Simulation summary

Mg5Tl2 (Ibam) was studied in DFT (r2SCAN), where its average QTAIM atomic volume of Mg equals 9.4 Å3 and its average QTAIM atomic volume of Tl equals 56.9 Å3.

hexagonal Zn2CuMg3Y3 (#189) was studied in DFT (r2SCAN), where its average QTAIM atomic volume of Y equals 18.7 Å3, its average QTAIM atomic volume of Mg equals 9.4 Å3, its average QTAIM atomic volume of Cu equals 40.9 Å3 and its average QTAIM atomic volume of Zn equals 37.3 Å3.

Within DFT (r2SCAN), tetragonal W2VTa5 (#139) is found to have an average QTAIM atomic volume of Ta of 16.9 Å3, an average QTAIM atomic volume of V of 12.7 Å3 and an average QTAIM atomic volume of W of 19.4 Å3.

orthorhombic Sn5Au6Sr3 (#59) was studied in DFT (r2SCAN), where its average QTAIM atomic volume of Sr equals 19.1 Å3, its average QTAIM atomic volume of Au equals 26.6 Å3 and its average QTAIM atomic volume of Sn equals 24.7 Å3.

orthorhombic Sn5Co3Y2 (#36) was studied in DFT (r2SCAN), where its average QTAIM atomic volume of Y equals 15.7 Å3, its average QTAIM atomic volume of Co equals 16.5 Å3 and its average QTAIM atomic volume of Sn equals 23.3 Å3.

Within DFT (r2SCAN), hexagonal Zn2Ni3Ca (#191) is found to have an average QTAIM atomic volume of Ca of 13.1 Å3, an average QTAIM atomic volume of Ni of 15.5 Å3 and an average QTAIM atomic volume of Zn of 13.8 Å3.

Within r²SCAN+U, Na2NpO3 (C2/m) is found to have an average QTAIM atomic volume of Na of 8.6 Å3, an average QTAIM atomic volume of Np of 16.7 Å3 and an average QTAIM atomic volume of O of 17.1 Å3.

Within DFT (r2SCAN), orthorhombic CoVTi (#38) is found to have an average QTAIM atomic volume of Ti of 10.8 Å3, an average QTAIM atomic volume of V of 13.4 Å3 and an average QTAIM atomic volume of Co of 15.5 Å3.

tetragonal Cr5ZnS8 (#119) was studied in DFT (r2SCAN), where its average QTAIM atomic volume of Zn equals 13.3 Å3, its average QTAIM atomic volume of Cr equals 10.5 Å3 and its average QTAIM atomic volume of S equals 23.3 Å3.

monoclinic PdBi2Ag2O6 (#12) was studied in DFT (r2SCAN), where its average QTAIM atomic volume of Ag equals 26.4 Å3, its average QTAIM atomic volume of Bi equals 19.8 Å3, its average QTAIM atomic volume of Pd equals 11.1 Å3 and its average QTAIM atomic volume of O equals 14.2 Å3.

C18H16N4O (C2/c) was studied in r²SCAN+rVV10, where its average QTAIM atomic volume of C equals 10.7 Å3, its average QTAIM atomic volume of H equals 5.5 Å3, its average QTAIM atomic volume of O equals 19.6 Å3 and its average QTAIM atomic volume of N equals 13.7 Å3.

Within DFT (r2SCAN), monoclinic RhAsP (#14) is found to have an average QTAIM atomic volume of Rh of 15.4 Å3, an average QTAIM atomic volume of As of 17.0 Å3 and an average QTAIM atomic volume of P of 16.3 Å3.

monoclinic Fr3SiTe3 (#12) was studied in r²SCAN+rVV10, where its average QTAIM atomic volume of Fr equals 46.5 Å3, its average QTAIM atomic volume of Si equals 17.2 Å3 and its average QTAIM atomic volume of Te equals 54.3 Å3.

cubic AlKRb2Cl6 (#225) was studied in r²SCAN+rVV10, where its average QTAIM atomic volume of Rb equals 30.7 Å3, its average QTAIM atomic volume of K equals 18.2 Å3, its average QTAIM atomic volume of Al equals 4.1 Å3 and its average QTAIM atomic volume of Cl equals 33.2 Å3.

tetragonal MoLaN3 (#99) was studied in DFT (r2SCAN), where its average QTAIM atomic volume of La equals 18.7 Å3, its average QTAIM atomic volume of Mo equals 10.0 Å3 and its average QTAIM atomic volume of N equals 13.2 Å3.

Within DFT (r2SCAN), BaAl2(P2O7)2 (P-1) is found to have an average QTAIM atomic volume of Ba of 24.8 Å3, an average QTAIM atomic volume of Al of 3.2 Å3, an average QTAIM atomic volume of P of 2.7 Å3 and an average QTAIM atomic volume of O of 15.1 Å3.

K2MnCr2S6 (C2/m) was studied in DFT (r2SCAN), where its average QTAIM atomic volume of K equals 21.2 Å3, its average QTAIM atomic volume of Mn equals 9.3 Å3, its average QTAIM atomic volume of Cr equals 9.7 Å3 and its average QTAIM atomic volume of S equals 26.9 Å3.

Within r²SCAN+rVV10, monoclinic La2CaI6 (#12) is found to have an average QTAIM atomic volume of Ca of 14.4 Å3, an average QTAIM atomic volume of La of 26.6 Å3 and an average QTAIM atomic volume of I of 49.8 Å3.

Within DFT (r2SCAN), monoclinic Ir3MgP2 (#12) is found to have an average QTAIM atomic volume of Mg of 5.9 Å3, an average QTAIM atomic volume of Ir of 18.9 Å3 and an average QTAIM atomic volume of P of 14.0 Å3.

Pt6TlSn (P4/mmm) was studied in DFT (r2SCAN), where its average QTAIM atomic volume of Pt equals 17.2 Å3, its average QTAIM atomic volume of Tl equals 15.6 Å3 and its average QTAIM atomic volume of Sn equals 13.3 Å3.

Within DFT (r2SCAN), orthorhombic Pd3Ge (#63) is found to have an average QTAIM atomic volume of Pd of 16.0 Å3 and an average QTAIM atomic volume of Ge of 11.9 Å3.

cubic Nb3HfC4 (#221) was studied in DFT (r2SCAN), where its average QTAIM atomic volume of Hf equals 10.5 Å3, its average QTAIM atomic volume of Nb equals 11.0 Å3 and its average QTAIM atomic volume of C equals 12.1 Å3.

Within DFT (r2SCAN), Bi2MgHfO6 (P21/c) is found to have an average QTAIM atomic volume of Bi of 17.1 Å3, an average QTAIM atomic volume of Mg of 4.8 Å3, an average QTAIM atomic volume of Hf of 9.8 Å3 and an average QTAIM atomic volume of O of 13.4 Å3.

Within DFT (r2SCAN), Ca3Ir4Ge4 (I-43m) is found to have an average QTAIM atomic volume of Ca of 14.3 Å3, an average QTAIM atomic volume of Ir of 24.5 Å3 and an average QTAIM atomic volume of Ge of 19.2 Å3.

rhombohedral BeRb2GeCl6 (#160) was studied in r²SCAN+rVV10, where its average QTAIM atomic volume of Rb equals 30.3 Å3, its average QTAIM atomic volume of Be equals 2.1 Å3, its average QTAIM atomic volume of Ge equals 17.9 Å3 and its average QTAIM atomic volume of Cl equals 33.9 Å3.

Within DFT (r2SCAN), rhombohedral Al12Pd6Ba (#166) is found to have an average QTAIM atomic volume of Ba of 26.5 Å3, an average QTAIM atomic volume of Pd of 29.7 Å3 and an average QTAIM atomic volume of Al of 10.5 Å3.

tetragonal SnPd9Zr2 (#123) was studied in DFT (r2SCAN), where its average QTAIM atomic volume of Zr equals 12.4 Å3, its average QTAIM atomic volume of Pd equals 16.8 Å3 and its average QTAIM atomic volume of Sn equals 15.9 Å3.

tetragonal ZnPd12Ni3 (#123) was studied in DFT (r2SCAN), where its average QTAIM atomic volume of Ni equals 11.1 Å3, its average QTAIM atomic volume of Pd equals 15.1 Å3 and its average QTAIM atomic volume of Zn equals 11.1 Å3.

tetragonal CoSmSb2 (#129) was studied in DFT (r2SCAN), where its average QTAIM atomic volume of Sm equals 19.1 Å3, its average QTAIM atomic volume of Co equals 14.4 Å3 and its average QTAIM atomic volume of Sb equals 29.2 Å3.

tetragonal CoZnMg30O32 (#123) was studied in r²SCAN+U, where its average QTAIM atomic volume of Mg equals 4.5 Å3, its average QTAIM atomic volume of Zn equals 8.5 Å3, its average QTAIM atomic volume of Co equals 8.9 Å3 and its average QTAIM atomic volume of O equals 13.9 Å3.

tetragonal GaIn12Ca3 (#123) was studied in DFT (r2SCAN), where its average QTAIM atomic volume of Ca equals 14.6 Å3, its average QTAIM atomic volume of In equals 28.3 Å3 and its average QTAIM atomic volume of Ga equals 22.4 Å3.

La8CuAu2 (C2/m) was studied in DFT (r2SCAN), where its average QTAIM atomic volume of La equals 29.4 Å3, its average QTAIM atomic volume of Cu equals 30.1 Å3 and its average QTAIM atomic volume of Au equals 35.6 Å3.